DFT results

hybrid DFT (HSE06) run on IrRhNiAl3 in P3m1, neutral Ni vacancy (V_Ni), 36-atom simulation cell, with respect to the elemental phases (remark: doubtful: it includes the strain energy of another functional's geometry) finished: formation energy E_f = 0.6 eV
DFT-PBEsol run on HfNi2Te3 in C2/m finished: calculated energy band gap = 0.0 eV
DFT-PBEsol run on TiMoN in I4_1md, (110) facet, 4.4 Å slab finished: work function φ = 3.7 eV
DFT-PBEsol run on MoRu3Al2 in P4/mmm, (101) facet, 8.5 Å slab finished: work function φ = 4.3 eV
hybrid DFT (HSE06) run on ordered Cs0.5Rb0.5InO in Cm, (010) facet, 5.3 Å slab (remark: doubtful: the cells may differ in a second way, such as a distortion that only some of them made, so their differences needn't come from the stated change) finished: valence band maximum below the vacuum level = 3.0 eV
HISS run on Ba4CoNi3Ga8 in Cm finished: density of states N(E) averaged over approximately EF ± 0.4 eV = 0.472 states/eV per atom
hybrid DFT (HSE06) run on ScVO3 in R-3, (0001) facet, 9.3 Å slab (remark: doubtful) finished: E_vac − E_CBM = 4.2 eV
hybrid DFT (HSE06) run on CaTi2O4 in Cmcm finished: density of states N(E) averaged over approximately EF ± 0.4 eV = 0.252 states/eV per atom